Simulation summary

[DFT (r2SCAN)] Ta2CrB6 (P6/mmm), P replacing B (PB) (site 1 of 2), 1 of 24 replaced: a = 3.082 Å, lattice constant c = 9.789 Å, average distance from the dopant site to its 3 nearest neighbors = 1.889 Å, ΔV_atom/V_atom = 2.268 %
[DFT (PBEsol)] In2Sb4O8BrCl (I4/mmm): ε∞ (isotropic average) = 6.482, onset energy of strong light absorption (abs. coeff. 10/μm) = 2.926 eV, optical reflectance for 589 nm light = 23.06 %, n(589 nm) = 2.846, k at 589 nm = 0.075, n(193 nm) = 1.680